Calculated properties

MnNi5Ga2 in I4/mmm, tetragonal
functional: PBEsol+DMFT
remark: not the ground state
maximum long-time d-shell magnetic moment in the paramagnetic phase: 3.580 Bohr magnetons
highest instantaneous on-site magnetic moment of the d electrons: 3.728 Bohr magnetons

LaIn2 in P6/mmm, on the lattice of GdIn2
functional: LDA (VWN)
DOS within ~0.2 eV of E_F: 0.666 states/eV per atom
average Fermi velocity: 4.479 10⁵ m/s

Ge2H6O2Te in Cmcm
functional: r²SCAN+D3(BJ)
volume per atom: 14 Å^3/atom

FePdAs in P4/nmm
functional: revTPSS
power reflection coefficient at 589 nm: 54.17 %
index of refraction at 589 nm: 3.242
extinction coefficient at 589 nm: 3.210
index of refraction at 193 nm: 1.608
extinction coefficient at 193 nm: 2.060

CuMnO2 in P-1, triclinic, (001) biaxial strain, ε = -2%
functional: r2SCAN
magnetization M: 0.0 μ_B/atom

Cs3CrO8 in I-42m
functional: HSE06
remark: doubtful: it includes the strain energy of another functional's geometry
formation energy from the elements: -1.1 eV per atom

Mn2Hf2CSi2 in I4/mmm, tetragonal
functional: PBEsol
magnetization M: 0.2 μ_B/atom

Nb2MoO8 in Cmm2
functional: CHGNet 0.3.0 (machine-learned potential)
remark: without LO-TO splitting
highest Γ-point phonon frequency: 846 cm^-1

Mn6S4SeTe in Cm, monoclinic, +1% axial strain in the [001] direction
functional: PBEsol
remark: not the ground state
magnetization M: 2.3 μ_B/atom

ZrTaNb in P3m1, trigonal
functional: PBEsol
DOS within ~0.2 eV of E_F: 1.393 states/eV per atom
average Fermi velocity: 2.936 10⁵ m/s

NaPuCO5 in P6_3/mmc, hexagonal, (11-20) biaxial strain, ε = +2.4%
functional: PBE0
maximum local spin moment: 2.433 Bohr magnetons

SrCu in P6_3/mmc, hexagonal
functional: PBEsol+D3(BJ)
formation energy from the elements: 0.0 eV per atom

MoReS2Te2 in Imm2, +1.6% biaxial strain in the (001) plane, other dimensions held
functional: r2SCAN
average nearest-neighbor distance ⟨d_NN⟩: 2.503 angstrom
minimum first-shell coordination distance d_min of Te: 2.810 angstrom
longest center-to-vertex distance in the Te coordination polyhedron: 2.933 angstrom

MgAl2GeO6 in P-3m1, -0.8% biaxial strain in the (0001) plane
functional: G0W0+BSE
n(589 nm) with excitonic effects: 1.696

Mg2PbSnSe4 in P2/m, monoclinic
functional: r2SCAN
hole conductivity effective mass (directional harmonic mean): 0.269 m₀

Pd3Ni3Ag2AuSn6 in R3, rhombohedral
functional: HSE06
DOS within ~0.4 eV of E_F: 0.273 states/eV per atom